Within r2SCAN+rVV10, pseudomorphic iridium on a bare MgO (100) surface (2-layer film) is found to have a work function of 5.07 eV, a shortest distance from the first layer to substrate O of 2.33 Å, a Bader charge per atom of the first layer of -0.14 e, a magnitude of the top layer's Hirshfeld spin moment per atom of 1.25 μB and a top layer's d-band centre relative to the Fermi level of -2.22 eV. Within RPBE on rescaled r2SCAN geometries, a free-standing (111) slab, 1.76 nm thick, of Rh (Fm-3m, no. 225) (thickness: 8 atomic layers, adsorbate: N (ordered, top side only), coverage: 8 atoms/nm²) (remark: this method missed its lab check on elements' work functions) is found to have a work function (mean of the top and bottom faces) of 5.41 eV. Within PBEsol on rescaled r2SCAN geometries, a free-standing (001) slab, 1.7 nm thick, of TiSi2 (Fddd, no. 70) (slab of 8 atomic planes plus an ordered array of 5.1 hydrogen adatoms per nm² on the upper face, indexed with a shortest and c longest) (remark: this method missed its lab check on elements' work functions) is found to have a work function (mean of the top and bottom faces) of 3.82 eV. Within rev-vdW-DF2, an adlayer of dmap on Ni-terminated δ-Ni2Si(100) (axes b < a < c) (1.57 nm² cell, dmap: 1-dimethylamino-2-propoxide) is found to have a work function (2.5 per nm²) of 2.85 eV, a mean Bader charge per adsorbate (2.5 per nm²) of -0.75 e, a work function (3.2 per nm²) of 2.87 eV and a mean Bader charge per adsorbate (3.2 per nm²) of -0.76 e. coherently strained W on Fe(100) (3-layer film) was studied in r2SCAN+rVV10, where its work function equals 4.74 eV, its shortest distance from the first layer to substrate Fe equals 2.55 Å, its Bader charge per atom of the first layer equals 0.11 e, its magnitude of the top layer's Hirshfeld spin moment per atom equals 0.04 μB and its top layer's d-band centre relative to the Fermi level equals 0.08 eV. Within RPBE on rescaled r2SCAN geometries, a free-standing (100) slab, 0.69 nm thick, of NbAs (I4_1md, no. 109) (thickness: 4 atomic layers, adsorbate: H (ordered, top side only), coverage: 2.4 atoms/nm²) (remark: this method missed its lab check on elements' work functions) is found to have a work function (mean of the top and bottom faces) of 4.34 eV. Within RPBE on rescaled r2SCAN geometries, a free-standing (100) slab, 0.89 nm thick, of Cu (Fm-3m, no. 225) (5 ML thick) (remark: this method missed its lab check on elements' work functions) is found to have a work function of 4.24 eV. Cp-covered Ni(111) (0.85 nm² surface supercell) was studied in rev-vdW-DF2 (remark: at best metastable in rev-vdW-DF2; a forced packing, past saturation), where its work function (4.7 per nm²) equals 4.26 eV and its mean Bader charge per adsorbate (4.7 per nm²) equals -0.36 e. Within rev-vdW-DF2, Ti adatom overlayer on N/Ti-terminated TiN(100) (1.07 nm² surface supercell) (remark: the program warned about an electronic state) is found to have a work function (14.9 per nm²) of 3.95 eV and a mean Bader charge per adsorbate (14.9 per nm²) of 0.23 e. A free-standing (110) slab, 1.81 nm thick, of MoSi2 (I4/mmm, no. 139) (thickness: 8 atomic layers, adsorbate: F (ordered, top side only), coverage: 5.6 atoms/nm²) was studied in r2SCAN (remark: this method missed its lab check on elements' work functions), where its work function (mean of the top and bottom faces) equals 4.83 eV. Within rev-vdW-DF2, an adlayer of CHC on Mo/N-terminated β-Mo2N(001) (1.08 nm² cell) (remark: the surface itself rearranges; the program warned about an electronic state) is found to have a work function (11.1 per nm²) of 4.19 eV, a mean Bader charge per adsorbate (11.1 per nm²) of -0.85 e, a work function (12.0 per nm²) of 4.32 eV and a mean Bader charge per adsorbate (12.0 per nm²) of -0.82 e. Within PBEsol on rescaled r2SCAN geometries, a free-standing 1.28 nm thick (100) film of NiSi (Pnma) (20 atomic layers, both faces Si-terminated and cut 0.87 Å above the next Ni layer) (remark: this method missed its lab check on elements' work functions) is found to have a work function of 4.91 eV. Within r2SCAN, an isolated [100] nanowire with a diameter of 0.57 nm, made of Au (Fm-3m, no. 225) (6 atoms per unit cell) (remark: this method missed its lab check on elements' work functions; partly reconstructed from the ideal cut; may not be converged in k-points) is found to have a work function of 5.37 eV. A free-standing (100) slab, 1.7 nm thick, of CuAl2 (I4/mcm, no. 140) (17-layer slab, Al-terminated on both sides, outermost Al–Al interlayer spacing 1.09 Å before relaxation) was studied in RPBE on rescaled r2SCAN geometries (remark: this method missed its lab check on elements' work functions), where its work function equals 4.32 eV. Within rev-vdW-DF2, Br adlayer on γ-TiAl (110), Al termination (1.37 nm² surface supercell) (remark: the surface itself rearranges; at best metastable in rev-vdW-DF2; may be far too high, as forms that rebuild the surface were set aside) is found to have a work function (9.5 per nm²) of 5.35 eV and a mean Bader charge per adsorbate (9.5 per nm²) of -0.75 e. N(CH3)2 adlayer on Al-terminated Al3Ta(110) (1.4 nm² surface supercell) was studied in rev-vdW-DF2 (remark: a forced packing, past saturation), where its work function (6.5 per nm²) equals 3.33 eV and its mean Bader charge per adsorbate (6.5 per nm²) equals -0.88 e.